Simulation summary

| Compound | Space group | Case | Functional | Remark | Result |
|---|---|---|---|---|---|
| monoclinic Ga2O3 | - | (1 0 0) face, 17.9 Å film | HSE06@PBE | - | ionization potential 8.37 eV |
| LiMgPtSn | F-43m | - | PBEsol | - | density of states within about 0.4 eV of the Fermi level 0.261 states/eV per atom |
| LiCuCl2 | P3m1 | - | PBE | - | lattice constant a 3.877 Å; lattice constant c 6.271 Å; density 2.876 g/cm³; mean distance to the nearest neighbour 2.356 Å; shortest distance between two atoms 2.349 Å |
| CdMnTe2 | P-3m1 | (11-20) surface, 4.2 Å film | PBE | - | surface energy 0.05 J/m² |
| BiSb3Se3Te3 | Cm | nanosheet, 1 layer | HSE06@PBE | doubtful | electron affinity 4.43 eV |
| Ba2CaPbGe4O12 | I4/mmm | - | MACE-MPA-0 (machine-learned potential) | - | bulk modulus 158 GPa |
| CoNi2Si6 | C2/m | - | WC | - | density of states within about 0.4 eV of the Fermi level 0.182 states/eV per atom |
| ordered Sn0.6Si0.4 | Cm | neutral vacant Sn site (Va_Sn) (site 1 of 6), 30-atom cell, Si-rich | PBEsol | - | formation energy 2.60 eV |